Ni3Fe6TeO15 (space group R3c) by r²SCAN+U → net magnetic moment μ 0.00 μ_B/atom
MnFeGa2Rh4O12 (space group P-6m2) by r²SCAN+U → calculated electronic band gap 0.36 eV
PIO4 (space group I-4) by HSE06 → calculated Eg (direct) 3.62 eV
rhombohedral SnIrNiMnV4 (space group No. 166) by r²SCAN (remark: the magnetic order is undecided) → net magnetic moment μ 0.01 μ_B/atom
rhombohedral Sn5AlCa (space group No. 166) by r²SCAN → net magnetic moment μ 0.00 μ_B/atom
tetragonal Fe5CrTi6N2 (space group No. 99) by r²SCAN (remark: the magnetic order is undecided) → net magnetic moment μ 0.00 μ_B/atom
monoclinic Sc2LiO3 (space group No. 12) by r²SCAN → modulus of rigidity (G) 99 GPa, Young's modulus 244 GPa
tetragonal TaSr3O5 (space group No. 127) by r²SCAN → density 6.28 g/cc, decomposition energy ΔEd (compound minus competing phases) 104 meV/atom, cohesive energy 6.07 eV per atom, DOS(EF) 0.18 per eV per atom
triclinic FeYSr3N4 (space group No. 2) by r²SCAN → maximum local magnetic moment 3.33 Bohr magnetons, spontaneous magnetization 0.00 T, energy advantage of parallel spin alignment over the best alternative arrangement -46 meV per magnetic atom
orthorhombic Fe3BO6 (space group No. 62), (121) facet by r²SCAN+U → specific surface energy 1.28 J m⁻²
SrMnGa2O6 (space group P42/mmc) by r²SCAN+U → formation energy from the elements -2.18 eV per atom
orthorhombic Ti3GaO6 (space group No. 51) by r²SCAN+U → density 4.21 g/cc, decomposition energy ΔEd (compound minus competing phases) 36 meV/atom, DOS(EF) 0.09 per eV per atom
tetragonal IrCoTi4 (space group No. 125) by r²SCAN → formation energy from the elements -0.43 eV per atom
tetragonal Ni8Fe4Th (space group No. 139) by r²SCAN with spin-orbit coupling in second variation → orbital moment mL of the most magnetic atom calculated with r²SCAN 0.041 Bohr magnetons
monoclinic Ga4O5 (space group No. 8) by r²SCAN → net magnetic moment μ 0.00 μ_B/atom
LaYIn4 (space group P6/mmm) by the RPA on formation and cohesion (on r²SCAN's orbitals) (remark: from fcc In) → formation energy from exact exchange plus RPA correlation (EXX+RPA) -0.54 eV per atom
monoclinic GaCo3Ge3 (space group No. 5) by r²SCAN → cell volume per atom 13.6 Å³ per atom
monoclinic Ba3NF3 (space group No. 11) by r²SCAN → modulus of rigidity (G) 21 GPa, Young's modulus 54 GPa
triclinic RuPoBr6 (space group No. 1) by r²SCAN+rVV10 → formation energy from the elements -0.38 eV per atom
NiBSb2 (space group P-4m2) by r²SCAN+rVV10 → cell volume per atom 18.1 Å³ per atom
triclinic Sb2Si3S6 (space group No. 2) by r²SCAN+rVV10 → calculated electronic band gap 1.25 eV
trigonal Ti2MnSe6 (space group No. 162) by rev-vdW-DF2 → cell volume per atom 21.3 Å³ per atom
orthorhombic AlY3Sb4 (space group No. 25), spin-paired calculation by r²SCAN+rVV10 → cell volume per atom 29.8 Å³ per atom
rhombohedral VMnSe3F (space group No. 166) by r²SCAN+rVV10 (remark: the magnetic order is undecided) → net magnetic moment μ 0.85 μ_B/atom
monoclinic Ti2HfO6 (space group No. 12), (10-1) facet by r²SCAN → ionization energy 7.22 eV
LaScHfO5 (space group Fddd) by r²SCAN → net magnetic moment μ 0.00 μ_B/atom
HgTeS3 (space group P31) by r²SCAN → net magnetic moment μ 0.00 μ_B/atom
monoclinic YNiO4B (space group No. 14) by r²SCAN+U → maximum local magnetic moment 1.69 Bohr magnetons, spontaneous magnetization 0.00 T, energy advantage of parallel spin alignment over the best alternative arrangement -3 meV per magnetic atom
orthorhombic Y3Si (space group No. 62) by r²SCAN → formation energy from the elements -0.50 eV per atom
triclinic Hf2PtS5 (space group No. 2) by r²SCAN+rVV10 → density 6.85 g/cc, decomposition energy ΔEd (compound minus competing phases) 131 meV/atom, cohesive energy 5.71 eV per atom
orthorhombic Ti2CO2 (space group No. 65) by r²SCAN+rVV10 → net magnetic moment μ 0.00 μ_B/atom
cubic Zn3Be3P4 (space group No. 215), (111) facet by r²SCAN → specific surface energy 0.03 J m⁻²